First-principles data

## Al₆BP₇ (space group R3m, no. 160), neutral Pᵢ defect, 42-atom host supercell
PBEsol+D3(BJ) results
remark: doubtful
net μ_spin per cell: 0.125 μB
largest local magnetic moment (spin contribution): 0.013 μB

## ordered ZnSe₀.₂₅Te₀.₇₅ (space group P4̄3m, no. 215), Sb_Zn defect, 1 out of 16
r2SCAN+D3(BJ) results
net μ_spin per cell: 1 μB
largest local magnetic moment (spin contribution): 0.319 μB

## D019 WCo3 (space group P63/mmc), Hf substituting for W, 1 in 6
GGA-PBEsol results
remark: doubtful
net μ_spin per cell: 2.451 μB
largest local magnetic moment (spin contribution): 0.194 μB

## Sc₆NiGa₂ (space group P6̄2m, no. 189), neutral V_Sc defect (13-fold site), 27-atom host supercell
GGA-PBEsol results
remark: doubtful
net μ_spin per cell: 1.414 μB

## rock-salt PbSe (space group Fm3̄m, no. 225), Pt_Pb defect, 3.7% Pt-doped
DFT-LDA results
net μ_spin per cell: 1.998 μB
largest local magnetic moment (spin contribution): 0.652 μB

## AlVO4 (space group Pnc2), neutral Al-on-V antisite, 24-atom cell
r2SCAN+rVV10 results
net μ_spin per cell: 2 μB
largest local magnetic moment (spin contribution): 0.522 μB

## Nb₆Mn₃O₁₁ (space group P3̄m1, no. 164), neutral Arᵢ defect, 40-atom host supercell
r2SCAN-L results
remark: not the ground state
net μ_spin per cell: 30 μB
largest local magnetic moment (spin contribution): 4.499 μB

## ordered Ga₁.₂₅Al₀.₇₅NP (space group R3m, no. 160), C_N defect (site 2 of 4), 1 out of 12
HISS results
remark: doubtful
net μ_spin per cell: 0.000 μB
largest local magnetic moment (spin contribution): 0.106 μB

## Li₂MnSnSe₄ (space group I4̄, no. 82), neutral Seᵢ defect, 32-atom host supercell
r2SCAN+rVV10 results
net μ_spin per cell: 0.000 μB
largest local magnetic moment (spin contribution): 4.428 μB

## rock-salt SrO (space group Fm3̄m, no. 225), Ag_Sr defect, 1 out of 16
AM05 results
remark: doubtful
net μ_spin per cell: 1 μB
largest local magnetic moment (spin contribution): 0.222 μB

## Zn₃MoN₄ (space group Pmn2₁, no. 31), S_N defect (site 2 of 3), 1 out of 16
BLYP results
net μ_spin per cell: 1 μB
largest local magnetic moment (spin contribution): 0.582 μB

## YBiO3 (space group C2/c), Ge substituting for Bi, 1 in 8
optPBE-vdW results
net μ_spin per cell: 1 μB
largest local magnetic moment (spin contribution): 0.306 μB

## stannite Cu2CdSnS4 (space group I-42m), Ti substituting for Cd, 1 in 4
r²SCAN results
remark: doubtful: the moment doesn't fit the electron count, so bands are partly filled on this k-mesh
net μ_spin per cell: 0.654 μB
largest local magnetic moment (spin contribution): 0.369 μB

## zinc-blende CdS (space group F4̄3m, no. 216), Ir_Cd defect, 1 out of 16
r2SCAN-L results
net μ_spin per cell: 3 μB
largest local magnetic moment (spin contribution): 1.788 μB

## 4H-SiC (space group P6₃mc, no. 186), Ag_Si defect (site 1 of 2), 2.78% Ag-doped
PBEsol+D3(BJ) results
remark: doubtful: the moment doesn't fit the electron count, so bands are partly filled on this k-mesh
net μ_spin per cell: 1.103 μB
largest local magnetic moment (spin contribution): 0.174 μB

## cristobalite-like GeSe₂ (space group I4̄2d, no. 122), Ta_Ge defect, 1 out of 10
vdW-DF2 results
net μ_spin per cell: 0.995 μB
largest local magnetic moment (spin contribution): 0.457 μB

## AcPtI, neutral Ac vacancy in a sheet, 24-atom cell
HSE results
remark: doubtful
net μ_spin per cell: 0.000 μB
largest local magnetic moment (spin contribution): 0.000 μB

## orthorhombic SiSe₂, Mn_Si defect, 1 out of 12
GGA-PBEsol results
net μ_spin per cell: 3 μB
largest local magnetic moment (spin contribution): 3.257 μB

## Al₄CO₄ (space group Cmc2₁, no. 36), Br_C defect, 1 out of 6
GGA-PBEsol results
net μ_spin per cell: 1 μB
largest local magnetic moment (spin contribution): 0.085 μB

## La2W2O9 (space group P-1), Ag substituting for W (5-fold site), 1 in 4
GGA-PBEsol results
net μ_spin per cell: 1 μB
largest local magnetic moment (spin contribution): 0.438 μB

## double perovskite Ba2MoNiO6 (space group Fm-3m), neutral Mo-on-Ni antisite, 40-atom cell
r²SCAN results
remark: not the ground state
net μ_spin per cell: 8 μB
largest local magnetic moment (spin contribution): 1.706 μB

## ZrMoZn4 (space group F-43m), Mn substituting for Mo, 1 in 4
DFT-LDA results
remark: doubtful
net μ_spin per cell: 2.719 μB

## Li₂HgBr₄ (space group P4̄2m, no. 111), neutral V_Br defect, 28-atom host supercell
GGA-PBEsol results
net μ_spin per cell: 0.926 μB
largest local magnetic moment (spin contribution): 0.267 μB

## La₂ScAlO₆ (space group P2₁/c, no. 14), Pb_Al defect, 1 out of 4
DFT-LDA results
remark: doubtful
net μ_spin per cell: 0.015 μB
largest local magnetic moment (spin contribution): 0.003 μB